Calculated properties

crystal & symmetry & theory & remark & result \\
\hline
orthorhombic Gd$_3$O$_3$N & Cmcm & DFT (r2SCAN) & - & calculated minimum direct band gap 1.57 eV \\
cubic Sr$_6$Bi$_2$AsN & Fm-3m & r2SCAN+rVV10 & - & magnetization M 0.0 μB/atom \\
trigonal ScBe$_2$Ge$_2$ (scandium beryllium germanide) & P-3m1 & DFT (r2SCAN) & - & ρ 4.37 g/cm3; crystal binding energy relative to isolated atoms 4.13 eV per atom; N(E$_F$) 0.33 per eV per atom \\
monoclinic Sr$_3$CoO$_4$ (strontium cobalt oxide) & C2/c & r2SCAN+U & the magnetic order is undecided & magnetization M 0.4 μB/atom \\
rhombohedral Ba$_3$Sc$_4$O$_9$ (barium scandium oxide) & R-3m & DFT-PBE & - & enthalpy of formation -3.2 eV per atom \\
tetragonal manganese(II) orthosilicate (Mn$_2$SiO$_4$) & I-42d & r2SCAN+U & - & maximum altermagnetic spin splitting 0.29 eV; average altermagnetic spin splitting 0.027 eV; E(lowest non-altermagnetic order) − E(lowest altermagnetic order) 17.1 meV per magnetic atom \\
TlCuMnS2 & Cccm & DFT (r2SCAN) & - & enthalpy of formation -0.7 eV per atom \\
Os7Ir5 & R-3 & DFT (r2SCAN) & - & enthalpy of formation 0.1 eV per atom \\
tetragonal BaCaN$_2$H$_2$ & I4/mcm & hybrid DFT (HSE06) & - & cell volume per atom 14 Å³ per atom \\
tetragonal Ba$_2$MnSb$_2$O & I-4m2 & DFT (r2SCAN) & - & largest atomic magnetic moment 4.15 μ_B; magnetization 0.00 T; absolute spin polarisation at the Fermi level 48 %; energy advantage of parallel spin alignment over the best alternative arrangement -328 meV per magnetic atom \\
cubic Hf$_8$Rh$_5$B$_6$ (hafnium rhodium boride) & Pm-3m & DFT (r2SCAN) & - & cell volume per atom 15 Å³ per atom \\
triclinic RbMn$_2$(PO$_4$)$_2$ & P-1 & DFT (r2SCAN) & - & calculated minimum direct band gap 0.12 eV \\
tetragonal RbSc$_2$Cl$_2$F$_5$ & I4/mmm & r2SCAN+rVV10 & - & ρ 2.98 g/cm3; signed distance to the hull of all other phases (positive above) 142 meV per atom; crystal binding energy relative to isolated atoms 5.16 eV per atom \\
Eu3Be3AsP2 & P-62m & r2SCAN, from the elastic constants & - & longitudinal sound velocity v$_l$ (polycrystalline average) 5.01 km s⁻¹; v$_t$ (polycrystal) 3.17 km s⁻¹; Θ$_D$ (elastic) 390 K \\
Ba2CaF6 & Immm & DFT (r2SCAN) & - & magnetization M 0.0 μB/atom \\
monoclinic Cs$_2$SiS$_3$ & C2/m & HSEsol & - & cell volume per atom 33 Å³ per atom \\